Calculated properties

According to HSE06-D3(BJ)//r2SCAN+rVV10, the etch step (*O)SiF3 + CF4(g) → *OCF3 + SiF4(g) (CF4 breaking the last Si-O back bond; once the site has reacted with 1 HF) on F-terminated α-quartz SiO<sub>2</sub>(0001) (9.7 F/nm²) (1.44 nm² surface cell) (remark: not checked against measurements) has an energy of adsorption before reaction (negative = favourable) of -0.13 eV, a reaction energy from separated reactants to separated products of 0.23 eV, an energy of the adsorbed products relative to the separated reactants of 0.02 eV and a desorption energy of the gas-phase product of 0.21 eV. According to r2SCAN+rVV10, the etch step (*Ge)3GeH + CF3(g) → (*Ge)3Ge• + CHF3(g) (CF3• taking H) on Ge(111), with one H on each top Ge atom (1.25 nm² cell) (remark: not checked against measurements) has an energy of adsorption before reaction (negative = favourable) of -0.13 eV, a reaction energy from separated reactants to separated products of -1.46 eV, an energy of the adsorbed products relative to the separated reactants of -1.60 eV and a desorption energy of the gas-phase product of 0.14 eV.